First-principles data

Formula, Space group, Case, Theory, Remark, Result, measured
sigma-Ta2Al, -, uniaxial strain ε = -0.5% along [100], optPBE-vdW, -, electronic DOS in a window of about ±0.4 eV centered on the Fermi energy 0.638 states/eV per atom, -
RhCo7, Fm-3m, +4.5% biaxial strain in the (001) plane, r2SCAN, -, magnetic moment 1.77 μB per atom, -
O11 Sb4 Ta2, "P-1, triclinic", (001) plane strained biaxially by -1.5%, AK13, -, computed smallest direct gap 3.248 eV, -
Ag1 Al3 Mn2, "P4/mmm, tetragonal", -, r2SCAN, -, magnetic moment 0.97 μB per atom, -
MgPb3Se2Te2, R3m, "-3% biaxial strain in the (10-10) plane, other dimensions held", PBEsol, -, computed bandgap energy 0.24 eV, -
Ba1 Bi2 Ca2 O1 Sr1, "I4mm, tetragonal", -, r2SCAN, -, E_form -1.79 eV/atom, -
ruthenium oxide, "C2/m, monoclinic", -, PBEsol, -, K_0 188 GPa, "RuO2 (rutile, P42/mnm): bulk modulus 270 GPa (K' assumed 4)"
Mg1 Pt2, "Fd-3m, cubic", -, PBEsol, -, E_form -0.51 eV/atom, -
Mg1 Pb3 S4, "R-3m, rhombohedral", -, PBEsol, -, C33 99.49 GPa; C44 46.59 GPa; VRH Poisson's ratio 0.286; aggregate compressional wave velocity V_P 3.953 km s⁻¹; polycrystalline transverse sound velocity 2.164 km s⁻¹; Debye temperature (elastic) 250.3 K, -
Np1 Os2 Si2, "I4/mmm, tetragonal", -, LDA, -, E_form -0.29 eV/atom, -
RuPt6Ni, P4/mmm, -, PBEsol+DMFT, -, long-time d-shell moment in the paramagnet (maximum over sites) 0.444 μ_B; maximum equal-time d-shell moment 1.647 μ_B; ratio of the quasiparticle effective mass to the band mass 1.375, -
ScZr4TiPb4, P4/m, -, r2SCAN, -, C33 144.8 GPa; C44 67.31 GPa; VRH Poisson's ratio 0.276; aggregate compressional wave velocity V_P 4.278 km s⁻¹; polycrystalline transverse sound velocity 2.381 km s⁻¹; Debye temperature (elastic) 275.5 K, -
Fe1 Hf1 Ni6, "P4/mmm, tetragonal", -, PBEsol, -, magnetic moment 0.59 μB per atom, -
ordered Y3Au2Al0.5Ga0.5, "Cmmm, orthorhombic", -, HSE06, doubtful: it includes the strain energy of another functional's geometry, energy per atom referenced to the I4/mmm atomic arrangement -1.797 meV atom⁻¹, -
Cd2 Cl1 P1, "R3m, rhombohedral", -, PBEsol, without LO-TO splitting, top zone-centre optical mode 300 1/cm, -
Ir3 Mn1 O8, "R-3m, rhombohedral", -, LDA, -, magnetic moment 0.19 μB per atom, -